Computed values

At the DFT-PBEsol level, AuVO$_3$ (Cm) shows a density of 6.222 g/cm³, a mean distance to the nearest neighbour of 1.752 Å, a lattice constant a of 12.34 Å, a lattice constant b of 3.491 Å, a lattice constant c of 3.700 Å and a β of the conventional cell of 97.82 °.

At the DFT (r2SCAN) level, Cd$_3$IrAu$_2$ (P4/mmm) shows a density of 14.22 g/cm³, a mean distance to the nearest neighbour of 2.851 Å, a lattice constant a of 3.120 Å, a lattice constant c of 11.07 Å and a mean distance from the Cd site to its 14 nearest neighbours of 3.063 Å.

At the DFT (r2SCAN) level, Ta$_6$WPt (I4/mmm) shows a density of 17.58 g/cm³, a mean distance to the nearest neighbour of 2.810 Å, a lattice constant a of 4.573 Å, a lattice constant c of 13.23 Å and a mean distance from the Ta site to its first shell of neighbours of 2.913 Å.

At the DFT-PBEsol level, Ba$_6$Sr$_2$MgCa$_3$ (Imm2) shows a density of 3.291 g/cm³, a mean distance to the nearest neighbour of 3.834 Å, a lattice constant a of 6.412 Å, a lattice constant b of 19.30 Å, a lattice constant c of 9.326 Å and a mean distance from Sr to its 8 nearest neighbours of 4.076 Å.

According to DFT (r2SCAN), C15 TaV2 (Fd-3m) (-1% uniaxial strain along [110]) has a density of 10.51 g/cm³, a mean distance to the nearest neighbour of 2.641 Å, a shortest distance from V to its first shell of neighbours of 2.485 Å, a longest distance from V to its first shell of neighbours of 2.525 Å and a mean transverse strain of 0.444 %.

According to hybrid DFT (HSE06), ZnTlAlSeS$_2$Te (P1) has a density of 5.108 g/cm³, a mean distance to the nearest neighbour of 2.398 Å, a lattice constant a of 5.519 Å, a lattice constant b of 5.662 Å, a lattice constant c of 6.948 Å and a mean distance from Se to its 3 nearest neighbours of 2.528 Å.

According to DFT (r2SCAN), CrTiSiC$_3$ (P3m1) has a density of 3.932 g/cm³, a mean distance to the nearest neighbour of 1.928 Å, a lattice constant a of 3.166 Å, a lattice constant c of 7.975 Å and a mean distance from the Cr site to its 4 nearest neighbours of 1.944 Å.

According to DFT (r2SCAN), Ca3YLu2Co6 (Cmmm) has a density of 6.983 g/cm³, a mean distance to the nearest neighbour of 2.795 Å, a lattice constant a of 4.657 Å, a lattice constant b of 14.01 Å, a lattice constant c of 6.654 Å and a mean distance from the Co site to its 14 nearest neighbours of 3.056 Å.

According to DFT (r2SCAN), Cd$_3$BeS$_2$Te$_2$ (R3m) has a density of 5.130 g/cm³, a mean distance to the nearest neighbour of 2.483 Å, a lattice constant a of 4.228 Å, a lattice constant c of 41.75 Å and a mean distance from the Be site to its first shell of neighbours of 2.069 Å.

According to DFT (r2SCAN), Cd2BeS2Te (P3m1) has a density of 4.781 g/cm³, a mean distance to the nearest neighbour of 2.455 Å, a lattice constant a of 4.060 Å, a lattice constant c of 10.35 Å and a mean distance from the Be site to its 4 nearest neighbours of 2.408 Å.

According to DFT (r2SCAN), YNb2Ge2 (I4/mmm) has a density of 7.132 g/cm³, a mean distance to the nearest neighbour of 2.682 Å, a lattice constant a of 4.039 Å, a lattice constant c of 11.99 Å and a mean distance from the Nb site to its 8 nearest neighbours of 2.768 Å.

According to hybrid DFT (HSE06), CsRb$_3$Te$_2$ (P$\bar{4}$m2) has a density of 3.290 g/cm³, a mean distance to the nearest neighbour of 3.741 Å, a lattice constant a of 6.127 Å, a lattice constant c of 8.665 Å and a mean distance from the Te site to its 8 nearest neighbours of 3.752 Å.

Measurements on Ca3As2 (phase not stated) find a density of 3.03 g/cm³. At the DFT-PBEsol level, Ca$_3$As$_2$ (P$\bar{3}$m1) shows a density of 3.313 g/cm³, a mean distance to the nearest neighbour of 2.938 Å, a lattice constant a of 4.836 Å, a lattice constant c of 6.683 Å and a mean distance from the Ca site to its first shell of neighbours of 3.020 Å.

According to DFT (r2SCAN), Sr$_3$AlO (Pm$\bar{3}$m) has a density of 3.680 g/cm³, a mean distance to the nearest neighbour of 2.798 Å, a lattice constant a of 5.167 Å and a mean distance from the Sr site to its 2 nearest neighbours of 2.584 Å.

At the DFT (r2SCAN) level, Nb$_2$RuAg (P4/mmm) shows a density of 10.05 g/cm³, a mean distance to the nearest neighbour of 2.843 Å, a lattice constant a of 4.036 Å, a lattice constant c of 4.005 Å and a mean distance from the Ag site to its 12 nearest neighbours of 2.846 Å.

At the DFT (r2SCAN) level, Li2ZrGeN2O2 (Pmm2) shows a density of 4.904 g/cm³, a mean distance to the nearest neighbour of 2.049 Å, a lattice constant a of 3.091 Å, a lattice constant b of 4.104 Å, a lattice constant c of 6.347 Å and a mean distance from Ge to its 6 nearest neighbours of 2.042 Å.